* C$_{22}$H$_{12}$MnO$_8$ (space group P-1), at 300 K: r2SCAN+rVV10 lattice thermal conductivity (a) 1.8 W/(m K), lattice thermal conductivity (b) 2.2 W/(m K), lattice thermal conductivity (c) 2.1 W/(m K)
* PdAuF$_6$ (space group P-1), at 300 K: r2SCAN+rVV10 lattice thermal conductivity 3.1 W/(m K), isotopically pure lattice thermal conductivity 3.1 W/(m K), lattice thermal conductivity in 100 nm grains 2.7 W/(m K), lattice thermal diffusivity 1.2 mm²/s, isochoric heat capacity 2.64 MJ/(m³ K), heat capacity weighted anharmonic linewidth percent of frequency 3.7
* BiMnVO$_5$ (space group P-1), at 300 K: r2SCAN+U lattice thermal conductivity 3.3 W/(m K), isotopically pure lattice thermal conductivity 3.3 W/(m K), lattice thermal conductivity in 100 nm grains 2.3 W/(m K), lattice thermal diffusivity 1.4 mm²/s, isochoric heat capacity 2.28 MJ/(m³ K), heat capacity weighted anharmonic linewidth percent of frequency 3.0
* Mg$_2$Al$_2$Se$_5$ (space group P-3m1), at 300 K: r2SCAN+rVV10 lattice thermal conductivity (a) 8.4 W/(m K), lattice thermal conductivity (b) 8.4 W/(m K), lattice thermal conductivity (c) 1.1 W/(m K)
* DySBr (space group Pmmn), at 300 K: r2SCAN+rVV10 lattice thermal conductivity 3.4 W/(m K), isotopically pure lattice thermal conductivity 3.4 W/(m K), lattice thermal conductivity in 100 nm grains 2.5 W/(m K), lattice thermal diffusivity 2.5 mm²/s, isochoric heat capacity 1.36 MJ/(m³ K), heat capacity weighted anharmonic linewidth percent of frequency 1.6
* VGaMgO4 (space group #91), at a temperature of 600 K: r2SCAN+U lattice thermal conductivity 14 W/(m K), isotopically pure lattice thermal conductivity 14 W/(m K), lattice thermal conductivity in 100 nm grains 7.8 W/(m K), lattice thermal diffusivity 3.7 mm²/s, isochoric heat capacity 3.69 MJ/(m³ K), heat capacity weighted anharmonic linewidth percent of frequency 1.8
* Sr$_3$CaIr$_2$O$_9$ (space group P2$_1$/c), at 600 K: r2SCAN meta-GGA lattice thermal conductivity (a) 1.5 W/(m K), lattice thermal conductivity (b) 1.6 W/(m K), lattice thermal conductivity (c) 1.6 W/(m K)
* 6H-CdI$_2$ (space group P3m1), at 300 K: r2SCAN+rVV10 lattice thermal conductivity (a) 1.3 W/(m K), lattice thermal conductivity (b) 1.3 W/(m K), lattice thermal conductivity (c) 0.43 W/(m K)
* Co$_2$(AsO$_4$)Cl (space group P2$_1$/m), at 300 K: r2SCAN+U lattice thermal conductivity 4.1 W/(m K), isotopically pure lattice thermal conductivity 4.1 W/(m K), lattice thermal conductivity in 100 nm grains 2.7 W/(m K), lattice thermal diffusivity 1.8 mm²/s, isochoric heat capacity 2.30 MJ/(m³ K), heat capacity weighted anharmonic linewidth percent of frequency 2.6
* CuIn$_2$PSe$_2$ (space group I-4m2), at 600 K: r2SCAN+rVV10 lattice thermal conductivity 3.9 W/(m K), isotopically pure lattice thermal conductivity 3.9 W/(m K), lattice thermal conductivity in 100 nm grains 2.1 W/(m K), lattice thermal diffusivity 2.3 mm²/s, isochoric heat capacity 1.65 MJ/(m³ K), heat capacity weighted anharmonic linewidth percent of frequency 6.9
* pyrochlore Ho$_2$Sn$_2$O$_7$, at 300 K: r2SCAN meta-GGA lattice thermal conductivity 3.3 W/(m K), isotopically pure lattice thermal conductivity 3.3 W/(m K), lattice thermal conductivity in 100 nm grains 2.2 W/(m K), lattice thermal diffusivity 1.3 mm²/s, isochoric heat capacity 2.55 MJ/(m³ K), heat capacity weighted anharmonic linewidth percent of frequency 3.9
* P2S3 (space group Pmn21), at 600 K: r2SCAN+rVV10 lattice thermal conductivity (a) 3.8 W/(m K), lattice thermal conductivity (b) 0.47 W/(m K), lattice thermal conductivity (c) 1.9 W/(m K)